Calculated properties

compound	symmetry	case	method	result
C₂H₃AgClN	P2₁/m	under 0.5 GPa pressure	r²SCAN0	calculated band gap 5.27 eV
CaAu₂	P6/mmm	-	DFT (PBEsol)	lowest optical phonon at the zone centre (negative if imaginary) 50.59 cm⁻¹